Simulation summary

monoclinic AcSbS3 [P2_1], NM calculation; r2SCAN+rVV10; formation enthalpy -1.5 eV atom⁻¹
monoclinic In2WO5 [P2_1/c]; r2SCAN; net spin moment 0.0 Bohr magnetons per atom
HfSb [P213], (201) surface; r2SCAN; work function φ 4.3 eV
orthorhombic Bi2Co2O5 [Pccn]; r2SCAN+U+rVV10; net spin moment 0.0 Bohr magnetons per atom
cubic Ti3Mn3N [Fd-3m], double counting: fixed, bands: r2scan, kelvin: 600; r2SCAN+DMFT at 600 K with a fixed double counting; share of the density of states projected onto magnetic ions at the poorer gap edge in dynamical mean-field theory (0 if there is no gap or a wide band sets it) 0.00 %
ZnMn4S5 [I-4m2]; r2SCAN; net spin moment 0.0 Bohr magnetons per atom
full-Heusler Mn2VSi, double counting: fixed, bands: pbesol, kelvin: 600; PBEsol+DMFT at 600 K with a fixed double counting, paramagnetic; paramagnetic DMFT band gap 0.0 eV; ratio of the DMFT effective mass to the band mass 1.44; electronic specific heat coefficient γ per formula unit from dynamical mean-field theory 11.3 mJ/(mol K²); largest screened local moment along one axis from paramagnetic DMFT 0.34 μ_B; highest DMFT-calculated instantaneous local moment along the quantization axis 1.89 μ_B
hexagonal In3N [P6_3/mcm]; r2SCAN; V/N 21 Å^3/atom
tetragonal KCoO2 [I-42d]; r2SCAN; formation enthalpy -1.5 eV atom⁻¹
Cu3Au-type HfPt3; the RPA on formation and cohesion (on r2SCAN's orbitals); E_f (RPA) -1.13 eV atom⁻¹; RPA cohesive energy 6.90 eV atom⁻¹ [measured: HfPt3 (P63/mmc): formation enthalpy = -513 kJ/mol (298 K)]
InTa2N2 [P3m1]; r2SCAN; crystallographic density D_x 12.37 g cm⁻³; decomposition energy (negative if stable) 371 meV per atom; cohesive energy of the solid 6.29 eV atom⁻¹; N(E_F) 0.44 per eV per atom
tetragonal CaFe2ScN3 [P4_2/mmc]; r2SCAN; crystallographic density D_x 4.26 g cm⁻³; cohesive energy of the solid 5.21 eV atom⁻¹
Au5VO4 [P-1]; r2SCAN+U; net spin moment 0.0 Bohr magnetons per atom
Hf4VO8 [Pmmn]; r2SCAN; maximum magnetic moment on an individual atom 1.54 μ_B; μ_0M 0.00 T; Fermi-level spin polarization magnitude 0.00 %; E(lowest non-FM order) − E(FM) -187 meV per magnetic atom
orthorhombic ZnSnP2 (zinc tin diphosphide) [Pna2_1]; r2SCAN; formation enthalpy -0.3 eV atom⁻¹ [measured: ZnSnP2 (I-42d): formation enthalpy = -86.6 kJ/mol]
Fe5N [Pbam]; r2SCAN; crystallographic density D_x 7.33 g cm⁻³; decomposition energy (negative if stable) 17 meV per atom; cohesive energy of the solid 4.74 eV atom⁻¹; N(E_F) 0.44 per eV per atom